When UPdSb (P6_3/mmc) is calculated with DFT-LDA (remark: doubtful: this method may have relaxed the cell to another structure than the given one), the density of states within about 0.2 eV of the Fermi energy is 1.466 states/eV per atom.
We ran MS2 on cubic MoC and found that its density of states within about 0.2 eV of the Fermi energy is 0.646 states/eV per atom, its average Fermi velocity is 5.634 10⁵ m/s and its energy relative to the WC-type phase is 308.9 meV atom⁻¹.
When MgTiZn (P4/nmm) is calculated with r2SCAN meta-GGA, the density of states within about 0.2 eV of the Fermi energy is 0.610 states/eV per atom.
We ran r2SCAN meta-GGA on Ba2Ni2Pd2Sb3 (I-4m2) and found that its density of states within about 0.2 eV of the Fermi energy is 0.535 states/eV per atom, its Hill-averaged shear modulus GH is 29.38 GPa, its Young's modulus E in the Hill approximation is 77.47 GPa, its elastic stiffness coefficient c11 is 111.2 GPa, its elastic stiffness coefficient c12 is 44.31 GPa and its elastic stiffness coefficient c13 is 52.77 GPa.
We ran r2SCAN meta-GGA on UAsSe (I4/mmm) and found that its density of states within about 0.2 eV of the Fermi energy is 0.766 states/eV per atom, its spin polarization around the Fermi energy is 82.54 %, its Hill-averaged shear modulus GH is 51.35 GPa, its Young's modulus E in the Hill approximation is 127.9 GPa, its elastic stiffness coefficient c11 is 157.7 GPa and its elastic stiffness coefficient c12 is 55.35 GPa.
When CuSnSb2 (I-42d) (at 4.5 GPa) is calculated with WC, the density of states within about 0.2 eV of the Fermi energy is 0.481 states/eV per atom.
We ran MGGAC on MgGe2 (P4_2/mnm) and found that its density of states within about 0.2 eV of the Fermi energy is 0.333 states/eV per atom.
We ran TPSS on CsHgBr3 (Pm-3m) and found that its density of states within about 0.2 eV of the Fermi energy is 0.169 states/eV per atom.
We ran optB88-vdW on Mg2Ge (P4/nmm) and found that its density of states within about 0.2 eV of the Fermi energy is 0.284 states/eV per atom.
We ran HSE06 hybrid DFT on Pd3Sn (Fm-3m) and found that its density of states within about 0.2 eV of the Fermi energy is 0.317 states/eV per atom and its average Fermi velocity is 11.07 10⁵ m/s.
When Mn2B (I4/mcm) is calculated with DFT-LDA, the density of states within about 0.2 eV of the Fermi energy is 0.799 states/eV per atom.
We ran EV93 on ZrHfCu (I4mm) and found that its density of states within about 0.2 eV of the Fermi energy is 0.544 states/eV per atom and its average Fermi velocity is 3.696 10⁵ m/s.
When Mn2Pt5Co (P3m1) (+3% biaxial strain in the (0001) plane, other dimensions held) is calculated with r2SCAN meta-GGA, the density of states within about 0.2 eV of the Fermi energy is 0.690 states/eV per atom, the spin polarization around the Fermi energy is 0.13 % and the largest local spin magnetic moment μ_spin is 4.050 μB.
When Nb2Mo2AgCu3 (P4mm) is calculated with revTPSS, the density of states within about 0.2 eV of the Fermi energy is 0.793 states/eV per atom.
We ran vdW-DF3-opt2 on Ir2AgRu4 (Imm2) (at 4 GPa) and found that its density of states within about 0.2 eV of the Fermi energy is 0.983 states/eV per atom.
We ran SOGGA on V3PtB4 (Pmmm) (-3% biaxial strain in the (001) plane) and found that its density of states within about 0.2 eV of the Fermi energy is 0.777 states/eV per atom.